DFT results

decomposition of adsorbed Al(CH3)2Br to adsorbed Al(CH3)Br and adsorbed CH3 on the Mo(111) surface / rev-vdW-DF2 (remark: this method missed its lab check) / transition-state energy relative to the adsorbed reactant: 0.49 eV / E_a,app (from the gas-phase reactant): -2.87 eV
reaction Ru(Me-amd)2(CO)2* → Ru(Me-amd)(CO)2* + Me-amd* on Ru(0001) precovered with 5.0 H per nm², 1.59 nm² cell, Me-amd: N,N'-dimethylacetamidinate / r²SCAN+rVV10//rev-vdW-DF2 (remark: the same calculation in rev-vdW-DF2 missed its lab check on clean surfaces' barriers; the search may have missed a lower arrangement of the layer; DFT didn't follow the whole path) / transition-state energy relative to the adsorbed reactant: 0.24 eV / E_a,app (from the gas-phase reactant): -4.04 eV
elementary step CCHCHCHCO* + * → CCHCHCHC* + O* on Rh(111) / r²SCAN+rVV10//rev-vdW-DF2 (remark: the same calculation in rev-vdW-DF2 missed its lab check; the slab's lower magnetic state isn't used) / transition-state energy relative to the adsorbed reactant: 1.49 eV
dissociation of adsorbed B2 into 2 B adatoms on the Si-terminated TaSi2(10-12) surface / r²SCAN+rVV10//rev-vdW-DF2 (remark: the same calculation in rev-vdW-DF2 missed its lab check; the surface itself rearranges; a lower path, on which other bonds change too, may exist) / transition-state energy relative to the adsorbed reactant: 0.99 eV
the reaction SiI2N(CH3)2* → N(CH3)2* + SiI2* on Si-terminated C54-TiSi2(111) / r²SCAN+rVV10//rev-vdW-DF2 (remark: the same calculation in rev-vdW-DF2 missed its lab check) / transition-state energy relative to the adsorbed reactant: 0.64 eV
acac ligand loss from adsorbed Ir(acac)(CO)2 to give Ir(CO)2* and acac* on Ir(211), acac: acetylacetonate / RPBE//rev-vdW-DF2 (remark: the barrier may be too low, as DFT didn't follow the whole path; the top lies below the separated reactants or products) / transition-state energy relative to the adsorbed reactant: -0.08 eV / E_a,app (from the gas-phase reactant): -2.05 eV